Simulation summary

Cu (fcc) sigma-7 (321)[-111] symmetric tilt grain boundary with N solute, one solute per 0.96 nm² of boundary area by PBEsol (remark: the same calculation in r2SCAN missed its lab check) → segregation energy from an interstitial site in bulk Cu (negative if bound) (most stable site) -0.54 eV